Simulation summary

compound & case & method & remark & binding energy (positive if bound) relative to 2 separate atoms of interstitial H 4.7 Å into the monoclinic HfO2 (Fermi level at the VBM of monoclinic HfO2) [eV] \\
\hline
O vacancy with 2 added H atoms near the monoclinic HfO$_2$(001)/amorphous SiO$_2$ interface & located in the monoclinic-phase HfO$_2$, 0.7 Å off interface #1 & r2SCAN & one site in one model; the passivant doesn't stay bonded at the defect; a nearby site is lower; a lower state of another sort isn't counted; its depth differs with its charge; not checked against measurements & -0.33 \\